First-principles data

Task: estimate the HSE06, with r2SCAN's spin-orbit correction result for SnO (stannous oxide) (space group #31).
Answer: calculated energy gap of the cell's light-absorbing material 2.00 eV
Experiment gives SnO (P4/nmm) a band gap of 0.7 eV.

Q: What does DFT-r2SCAN give for LaFe2SiC (space group #63)?
A: The shear modulus of elasticity is 53 GPa and the Young modulus is 138 GPa.

Task: estimate the diffusion Monte Carlo on cohesion (with LDA's fixed nodes, against r2SCAN) result for Cs4BaI6 (space group #167).
Answer: diffusion Monte Carlo correction to the cohesive energy 0.15 eV/atom

Q: What does r2SCAN+rVV10 give for MgSc2Te4 (space group #12)?
A: The E_form is -1.33 eV/atom.

Q: What does r2SCAN+rVV10 give for LiBiS2 (space group #62)?
A: The E_form is -0.83 eV/atom.

Q: What does DFT-r2SCAN give for CuNiF8 (space group #44)?
A: The D_calc is 4.17 g/cm3, the formation energy with respect to competing phases is 87 meV atom⁻¹ and the cohesive energy is 2.93 eV/atom.

Task: estimate the DFT-r2SCAN result for Ag2MgHfO4 (space group #58).
Answer: E_form -2.22 eV/atom

Q: What does DFT-r2SCAN give for V6InSb (space group #200)?
A: The D_calc is 7.12 g/cm3, the formation energy with respect to competing phases is 38 meV atom⁻¹, the cohesive energy is 4.24 eV/atom and the density of states at the Fermi level is 0.17 per eV per atom.

Task: estimate the r2SCAN+rVV10 result for La2Pd2S5 (space group #87).
Answer: magnetic moment per atom 0.00 μB per atom

Q: What does r2SCAN+rVV10 give for Cs2SnI4 (space group #64)?
A: The volume is 50.7 Å³ per atom.

Q: What does DFT-r2SCAN give for Pd2Au3 (space group P4/mmm)?
A: The magnetic moment per atom is 0.00 μB per atom.

Q: What does DFT-r2SCAN give for Ca2Mg3CdNiS7 (space group #160)?
A: The volume is 18.9 Å³ per atom.

Q: What does r2SCAN+rVV10 give for ordered InTe0.5S2.5 (space group #1)?
A: The magnetic moment per atom is 0.00 μB per atom.

Q: What does r2SCAN+U+rVV10 give for MnFe2O4 (Mn ferrite) (space group #160)?
A: The incompressibility is 121 GPa.
As measured, MnFe2O4 (spinel, Fd-3m) has a bulk modulus of 185 GPa.

Q: What does the learned potential PET-MAD, at its own relaxed structure and not DFT's give for Sc2Se3 (space group Immm)?
A: The V0 (MLIP-relaxed structure) is 24.48 Å³ per atom, the MLFF-predicted E_form after MLFF relaxation is -1.947 eV/atom and the MLIP energy above competing phases (MLIP-relaxed structures) is 33 meV atom⁻¹.

Task: estimate the DFT-r2SCAN result for Pt2Au2IrO5 (space group #6) (remark: the magnetic order is undecided).
Answer: magnetic moment per atom 0.01 μB per atom